Calculated properties

CCSD(T)//PBE0-D3(BJ) predicts that the gas-phase reaction SbH2Ph → SbH + C6H6 (remark: not checked against measurements; the products need a change of spin) has a one-step enthalpy of the transition state relative to the reactants at 298 K of 146.0 kJ mol⁻¹.